Calculated properties

[PBEsol at r2SCAN's lattice] argutite (germanium(IV) oxide), Si–vacancy complex (SiGe–VO), charge 0, C2v symmetry, local vibrational mode: the highest of 2, mainly a stretch of O-Si (remark: its lab check passed, but had no case like this): harmonic wavenumber = 900 cm-1
[TASK on r2SCAN geometries] crystalline Si3Ge (P-4m2) with 3.8×10²⁰ cm⁻³ of Te impurities at 3.12% Ge-site occupancy, long-range-ordered alloy, regularly spaced neutral dopants, constrained to the pristine r2SCAN cell, no SO coupling (remark: not checked against measurements): number of free electrons per dopant = 2
[r2SCAN+rVV10] GaN(0001), with three F for every four top Ga atoms, reaction Ga* + F* + C2H6(g) → Ga(C2H5)* + HF(g) at a top Ga atom (originally bonded to 3 N and 3 F), 1.40 nm² cell (remark: not checked against measurements; the polar slab has an unscreened field): reaction energy of the ligand's uptake = 0.82 eV
[PBEsol ΔSCF on r2SCAN+rVV10 geometries] clean monoclinic ZrO2(-111) surface, C atom (bonded to 3 H and N; one of 2 alike) of intact adsorbed HNMe2, areal coverage of 0.75 per square nanometer (remark: its lab check passed, but had no case like this): core-level C 1s binding energy (from the vacuum level of the adsorbate-free surface, calibrated to one measured line) = 291.17 eV
[HSE06-D3(BJ)//r2SCAN+rVV10] diamond(111) with each uppermost C atom capped by one H atom, reaction C-H* + ZnEt2 → C-ZnEt* + C2H6 (ligand exchange on a hydrogen-ended surface), surface cell area 0.88 nm² (remark: not checked against measurements): activation barrier (from the adsorbed state) = 2.78 eV, transition-state energy (relative to the separated reactants) = 2.24 eV, reverse barrier (from the adsorbed products) = 2.74 eV, overall barrier (largest rise from any state to a later one, desorption included) = 2.78 eV
[TASK] O-site N near the a-Al2O3/a-InGaZn4O7 interface, 6.4 Å deep in the a-InGaZn4O7 layer measured from interface 1, bonded to 1 Ga, 1 In and 2 Zn (remark: one site in one model; the glass itself may hold the carrier; includes a wider rearrangement of the stack; the same calculation in HSE06 missed its lab check): transition level above valence band of amorphous InGaZn4O7 (+2/+1) = 0.59 eV, transition level above valence band of amorphous InGaZn4O7 (+1/-1) = 0.44 eV
[HSE06 + one-dimensional multiphonon theory] cubic scandium sesquioxide (Ia-3, No. 206), Sc-site Zr (ZrSc), at the Sc site with 6 O neighbors (average distance 2.12 Å), spin moment 1 μB in the 0 charge state and 0 μB in the -1 charge state (remark: one charge is never the lowest (negative U); such values missed their lab check badly, and real capture can be far faster): direct multiphonon capture cross-section at 300 K (electron capture at charge 0) = 4.8e-16 cm², direct multiphonon capture cross-section at 150 K (electron capture at charge 0) = 5.2e-16 cm², direct multiphonon capture cross-section at 450 K (electron capture at charge 0) = 4.8e-16 cm², direct multiphonon capture coefficient at 300 K (electron capture at charge 0) = 5.4e-09 cm³/s, activation energy of the capture cross-section near 300 K (electron capture at charge 0) = 0.00 eV
[r2SCAN] amorphous In-Ga-Zn oxide (In:Ga:Zn = 3:1:2), O atom (bonded to 1 In and 2 Ga; 2.69 Å from the defect) at an O vacancy holding one H (charge -1; as H on metal; the missing O was bonded to 1 In and 2 Zn; nearest metals Zn at 1.8 Å, In at 1.9 Å, Zn at 1.9 Å, In at 3.1 Å and Ga at 3.5 Å) (remark: such values missed their lab check; a learned potential made the glass; it may ionize in a larger cell; metals trap two of the electrons, and in HSE06 such forms are almost never as stable as charge +1): quadrupole coupling C_Q of ¹⁷O = 4.60 MHz, field-gradient asymmetry η = 0.72
[rev-vdW-DF2] cyclo[CH2CH2CH2CH2CH2](ads) on CoSi2(110), Co/Si-terminated: longest C-C bond length within the adsorbate = 1.55 Å
[G₀W₀@r2SCAN + r2SCAN relaxation energies] InAl3P4 (P-43m, No. 215), In-site Pd (PdIn), atomically ordered alloy (remark: less sure for a partly filled d or f shell; a charge may not be stable; the host's gap may be too narrow; a doubtful quasiparticle; not converged with the cell's size; not checked against measurements): transition level above valence band (+2/+1) = 0.24 eV
[HSE06 + one-dimensional multiphonon theory] monoclinic hafnium(IV) oxide, Sn–Li complex (Sn_Hf–Li_i), spin state with total moment 1 μB for defect charge 0 and 0 μB for defect charge -1, metastable form of the defect at charge 0 (remark: one charge is never the lowest (negative U); such values missed their lab check badly, and real capture can be far faster): direct multiphonon capture cross-section at 300 K (electron capture at charge 0) = 3.2e-15 cm², direct multiphonon capture cross-section at 150 K (electron capture at charge 0) = 3.1e-15 cm², direct multiphonon capture cross-section at 450 K (electron capture at charge 0) = 3.7e-15 cm², direct multiphonon capture coefficient at 300 K (electron capture at charge 0) = 3e-08 cm³/s, activation energy of the capture cross-section near 300 K (electron capture at charge 0) = 0.01 eV
[transition-state theory with Eckart tunneling on PW6B95-D3(BJ)//ωB97X-D3(BJ)] oxidative addition CuCl(g) + GeH4(g) → CuH(GeH3)Cl(g) (remark: the same calculation in ωB97M-V missed its lab check on rates; needs a change of spin, so may be far slower; may be far slower at low pressure; a path in another spin may be far faster): log10 of the rate constant in cm³ molecule⁻¹ s⁻¹ (100 °C, triplet path, high-pressure limit) = -44.0, log10 of the rate constant in cm³ molecule⁻¹ s⁻¹ (200 °C, triplet path, high-pressure limit) = -37.0, log10 of the rate constant in cm³ molecule⁻¹ s⁻¹ (300 °C, triplet path, high-pressure limit) = -32.3, log10 of the rate constant in cm³ molecule⁻¹ s⁻¹ (400 °C, triplet path, high-pressure limit) = -29.0
[harmonic transition-state theory on r2SCAN+rVV10//rev-vdW-DF2] reaction Ti(CH3NCH2)(N(CH3)2)Cl2* → Ti(N(CH3)2)Cl2* + CH3NCH2* on Si-terminated C49-TiSi2(021) (axes a < c < b) (remark: the same calculation in rev-vdW-DF2 missed its lab check on barriers): log10 of the forward rate constant in s⁻¹ (200 °C) = 4.9, log10 of the forward rate constant in s⁻¹ (300 °C) = 6.4, log10 of the forward rate constant in s⁻¹ (400 °C) = 7.4, log10 of the backward rate constant in s⁻¹ (300 °C, per site at unit coverages) = 7.3
[RPBE//rev-vdW-DF2] the reaction CH3CHI* → CH2CHI* + H* on Cu(111) (remark: only an estimate, as no saddle converged; further bonds break past the saddle): activation barrier from the adsorbed reactant = 1.56 eV
[r2SCAN + T-matrix and Boltzmann transport] 4H-carborundum (P63mc, No. 186), C-site Gd (GdC), 4H, C(k) site, charge state +2, 1 unpaired electron, off-center Gd, free-carrier scattering neglected, defect concentration 1×10²⁰ cm⁻³, directionally averaged (remark: this method missed its lab check on dopants that give free carriers; the defect's scattering is probably a little low; leaves out scattering by the defect's spin or reorientation; may not be converged in the phonon mesh): lattice thermal conductivity at 200 K = 115 W/(m K), lattice thermal conductivity at 400 K = 72.8 W/(m K), lattice thermal conductivity at 600 K = 57.2 W/(m K)
[PBEsol ΔSCF on r2SCAN geometries] cadmium(II) telluride, Ag–H complex (Ag_Cd–H_i), charge 0, atom: Ag with 1 H at 2.06 Å and 3 Te at 2.72 Å, part of the defect (remark: such values missed their lab check, which had only other elements): core-level Ag 3d binding-energy shift (relative to Ag on Cd's site at charge -1) = 0.73 eV
[ωB97X-D3(BJ)] gaseous Sc(CH3O)2Br: dipole moment = 4.06 D
[harmonic transition-state theory on rev-vdW-DF2] reaction SiHCl3* → SiHCl2* + Cl* on Si-terminated PtSi(011) (axes b < a < c) precovered with 6.3 Cl per nm², 1.58 nm² surface supercell (remark: this method missed its lab check on clean surfaces' barriers; the barrier may be too high, as the path starts above the reactants' lowest state; the surface itself rearranges): log10 of the forward rate constant in s⁻¹ (200 °C) = -12.7, log10 of the forward rate constant in s⁻¹ (300 °C) = -8.4, log10 of the forward rate constant in s⁻¹ (400 °C) = -5.5, log10 of the reaction probability per collision from the gas (300 °C, if the layer doesn't block it) = -22.1
[r2SCAN] am-Ga2O3, O atom (of those within 4 Å) whose 1s level changes most at an O vacancy (charge 0) (remark: such values missed their lab check; a learned potential made the glass; some sites include a lasting rearrangement of the glass): size of the quadrupole coupling C_Q of ¹⁷O (mean over 33 sites) = 5.37 MHz, size of the quadrupole coupling C_Q of ¹⁷O (lowest of 33 sites) = 2.50 MHz, size of the quadrupole coupling C_Q of ¹⁷O (highest of 33 sites) = 7.29 MHz, scatter (1σ) of the size of the quadrupole coupling C_Q of ¹⁷O (over 33 sites) = 1.06 MHz, size of the quadrupole coupling C_Q of ¹⁷O (mean over the 28 sites where it's bonded to 3 Ga) = 5.58 MHz
[transition-state theory on rev-vdW-DF2//r2SCAN+rVV10] hydroxylated wurtzite ZnO(0001), with 5.6 bridging OH per nm², reaction O-H* + InCl3 → O-InCl2* + HCl (first ligand exchange), 1.08 nm² surface cell (remark: r2SCAN+rVV10 missed its lab check on barriers; the polar slab has an unscreened field; the products lie above the transition state; the saddle may be that of another motion): log10 of the rate constant of crossing the barrier in s⁻¹ (from an intermediate, 100 °C) = -12.9, log10 of the rate constant of crossing the barrier in s⁻¹ (from an intermediate, 200 °C) = -7.0, log10 of the rate constant of crossing the barrier in s⁻¹ (from an intermediate, 300 °C) = -3.1, log10 of the rate constant of crossing the barrier in s⁻¹ (from an intermediate, 400 °C) = -0.4
[PBEsol + a Boltzmann size-effect model] C14 YOs2, (0001) surface orientation, [11-20] transport direction, no grain boundaries, purely diffuse surface scattering (remark: not checked against measurements; its bulk resistivity comes from a calculation that missed its lab check; the phonons aren't converged; the lattice has imaginary phonons at 295 K in one or more functionals; the mean free path is too short for Boltzmann transport to be reliable): thin-film resistivity at 295 K (5 nm thick) = 96.3 μΩ cm, thin-film resistivity at 295 K (10 nm thick) = 91.2 μΩ cm, thin-film resistivity at 295 K (20 nm thick) = 88.7 μΩ cm
[r2SCAN+rVV10//rev-vdW-DF2] CH3O adsorbed on Ir(111) precovered with 2.5 Me-amd per nm², 1.61 nm² cell, Me-amd: N,N'-dimethylacetamidinate (remark: the same calculation in rev-vdW-DF2 missed its lab check on clean surfaces; the clean surface's cell may differ in width): change in adsorption energy from the clean surface (positive if weaker) = 0.01 eV
[HSE06 ΔSCF on r2SCAN+rVV10 geometries] AlN(10-10), with one OH on each top Al and one H on each top N, C atom (bonded to 3 H and Al; one of 2 alike) of intact adsorbed AlMe2Cl, coverage 1.08 per nm² (remark: its lab check passed, but had no case like this; the surface is metastable, as it has a lower form): core-level C 1s binding energy (from the vacuum level of the adsorbate-free surface, calibrated to one measured line) = 287.88 eV
[r2SCAN with a full core hole] amorphous indium gallium zinc oxide with an atomic ratio of In:Ga:Zn = 10:1:1, O atom (neighbours Ga at 1.89 Å (which has 4 O), In at 2.19 Å (5 O), In at 2.20 Å (5 O), In at 2.51 Å (6 O)), pristine structure from quench run 5, 1 eV line broadening, absolute energy scale set by the measured peak of ZnO (remark: such values missed their lab check; a learned potential made the glass): onset of the O K-edge absorption (where the cross-section reaches 0.25 Mb) = 531.74 eV, centroid of the O K-edge absorption (over 528 to 548 eV) = 538.25 eV, peak energy of the O K-edge absorption (1st of 4 peaks) = 533.3 eV, peak energy of the O K-edge absorption (2nd of 4 peaks) = 537.1 eV, peak energy of the O K-edge absorption (3rd of 4 peaks) = 538.8 eV, peak energy of the O K-edge absorption (4th of 4 peaks) = 544.7 eV
[r2SCAN+rVV10] 1L CuGaP2S6 (CuInP2S6 prototype), uniform polarization reversal at fixed lattice, starting with the dipole pointing up, s is the path length over all atoms (remark: not checked against measurements): energy relative to the start at s = 0.27 Å = 31.0 meV per 10-atom cell, energy relative to the start at s = 0.54 Å = 91.2 meV per 10-atom cell, energy relative to the start at s = 0.81 Å = 152.7 meV per 10-atom cell, energy relative to the start at s = 1.05 Å = 196.3 meV per 10-atom cell, energy relative to the start at s = 1.35 Å = 217.4 meV per 10-atom cell
[DD-PBE0 on HSE06 geometries] elemental silicon, substitutional Au neighboring a vanadium interstitial, charge +1, spin 1/2, about C2v symmetry, nucleus: Si with 4 Si at 2.34 to 2.36 Å, 4.81 Å from the atom with the most spin, mean of 2 alike (remark: the ground state is unsure; may be spin-contaminated; the isotropic part lacks core polarization): isotropic ²⁹Si hyperfine coupling a = -24.6 MHz, axial ²⁹Si hyperfine coupling b (A∥ = a + 2b) = -2.06 MHz
[r2SCAN] amorphous indium-zinc oxide (2:1 In:Zn), O atom (bonded to 3 In and 1 Zn; to 4 In and 1 Zn without the defect; 3.09 Å from the defect) at interstitial H (charge -1; as H on metal; nearest metals In at 2.0 Å, In at 2.1 Å, In at 2.8 Å, In at 3.0 Å and Zn at 3.0 Å) (remark: not checked against measurements; a learned potential made the glass; usually not the lowest form at this charge; includes a lasting rearrangement of the glass; without the cell's charged background, about 0.2 eV higher per unit of positive charge; with the core hole its sign may differ): initial-state O 1s binding-energy shift (relative to its element's mean in the defect-free film) = 0.17 eV, initial-state O 1s binding-energy shift (relative to the same atom without the defect) = 0.08 eV
[PBEsol ΔSCF on r2SCAN+rVV10 geometries] adsorbate-free Co (0001) facet, C atom (in CH3; bonded to 3 H, and to 3 Co of the surface; one of 3 alike) of the adsorbed product of the step AlMe* → Al* + Me* (earlier: AlMe3 monomer dissociates at its bond to Me, then the fragment gives Me to the face), areal coverage of 1.19 per square nanometer (remark: its lab check passed, but had no case like this; the product may have lower forms): core-level C 1s binding energy (from the Fermi level, calibrated to one measured line) = 284.02 eV
[PBEsol on r2SCAN geometries] interstitial Pt in amorphous TaN, initial guess: largest voids, structure relaxed, mean across sites (remark: not checked against measurements; a learned potential made the glass; an estimate, as the glass settled further at some sites): solution energy (against bulk Pt) = 0.40 eV
[LAK on r2SCAN geometries] amorphous Ga-Zn oxide (Ga:Zn = 1:5), Zn atom (bonded to 5 O; 3.06 Å from the defect) at interstitial H (charge -1; as a hydroxyl; nearest metals Zn at 2.3 Å, Zn at 2.3 Å, Zn at 2.4 Å, Zn at 2.6 Å and Zn at 2.9 Å) (remark: such values missed their lab check; a learned potential made the glass; it may ionize in a larger cell; metals trap two of the electrons, and in HSE06 such forms are almost never as stable as charge +1; includes a lasting rearrangement of the glass; the sign means little, as η is near 1): quadrupole coupling C_Q of ⁶⁷Zn = 8.7 MHz
[LAK on r2SCAN geometries] am-In2O3, In atom (bonded to 6 O at 2.12 to 2.29 Å), sample 6, generated by quenching, no defect introduced (remark: such values missed their lab check, which had only other elements; a learned potential made the glass; the sign means little, as η is near 1): quadrupole coupling C_Q of ¹¹⁵In = 153 MHz
[transition-state theory on PBEsol] one Cr atom adsorbed on a monolayer of h-BN (remark: the same calculation in r2SCAN+rVV10 missed its lab check on barriers; the search for paths was incomplete; a saddle lies slightly off the traced path; the prefactor is assumed, and may be tenfold off; only a scale, as the barrier is under 3 kT): rate per path of hopping in the easiest direction (25 °C) = 2e+12 s⁻¹, rate per path of hopping in the easiest direction (100 °C) = 3.2e+12 s⁻¹, rate per path of hopping in the easiest direction (250 °C) = 5.7e+12 s⁻¹, rate per path of hopping in the easiest direction (400 °C) = 8.5e+12 s⁻¹